| compound | symmetry | method | result |
|---|---|---|---|
| NiNb | P4/mmm | PET-OMat-S (machine-learned potential) | volume per atom 14.4 Å3/atom |
| Y2TeH4 | R-3m | MACE-MPA-0 (machine-learned potential) | formation energy from the elements -0.88 eV per atom |